DFT-LDA predicts that the (110) surface of GaAlAs2 in Pmn21 (3.6 Å film) has an electron affinity of 4.74 eV.
r2SCAN+D4 predicts that 2H-SiC(101̄0) surface in P6₃mc (hydrogen-terminated film, 5.3 Å thick) has an electron affinity of 1.39 eV.
DFT (PBEsol) gives chalcopyrite BeSiAs₂(110) surface (t_film = 11.3 Å) an electron affinity of 4.83 eV.
DFT (PBE) gives the (100) surface of Cs2S3 in Cmc21 (7.8 Å film) an electron affinity of 2.43 eV.
PBE+D3(BJ) gives the (11-20) surface of InGa2PAs2 in P3m1 (8.1 Å film) an electron affinity of 3.91 eV.
DFT (PBEsol) predicts that NaBiS₂(010) surface in Fdd2 (t_film = 11.6 Å) has an electron affinity of 4.05 eV.
PBE+D3(BJ) gives a freestanding sheet of In₃Ga₃S₂Se₄ in Cm (1 layer thick) (remark: doubtful) an electron affinity of 4.24 eV.
When AlN (wurtzite, P63mc) is measured, the electron affinity is 1.9 eV (298 K). r2SCAN meta-GGA gives zinc-blende AlN(110) surface (t_film = 10.8 Å) an electron affinity of 2.71 eV.
DFT (PBEsol) gives a sheet of Sn2Ge2P2IBr (remark: doubtful) an electron affinity of 4.35 eV.
Experimentally, LiNbO3 (R3c) has an electron affinity of 1.5 eV. DFT (PBEsol) predicts that ilmenite-type LiNbO₃(112̄0) surface (t_film = 5.2 Å) has an electron affinity of 3.48 eV.
RPBE predicts that Ba₃Cd₂As₄(010) surface in C2/m (t_film = 9.3 Å) has an electron affinity of 2.46 eV.
LAK gives AgCuS(010) surface in Cmcm (t_film = 13.4 Å) an electron affinity of 4.25 eV.
DFT-LDA predicts that Ag₄SeTe(010) surface in Pc (t_film = 8.7 Å) has an electron affinity of 4.58 eV.
In the lab, Sb2Se3 (Pnma) shows an electron affinity of 4.15 eV. BLYP+D3 predicts that a freestanding sheet of Sb₂Se₃ in Pnma (2-layer-thick film) has an electron affinity of 4.26 eV.
DFT (PBEsol) predicts that the (110) surface of chalcopyrite AgAlSe2 in I-42d (10.7 Å film) has an electron affinity of 4.23 eV.
r2SCAN+rVV10 predicts that a freestanding sheet of Sn₂GeSe₆ in C2/m (2-layer-thick film) has an electron affinity of 5.60 eV.